Computed values

[r²SCAN] Co at the fcc Cu Σ13 (320)[001] symmetric tilt boundary, one solute atom per 0.69 nm² (remark: this method missed its lab check): segregation energy at the most stable site, relative to a substitutional site in bulk Cu (negative = favorable segregation) = -0.01 eV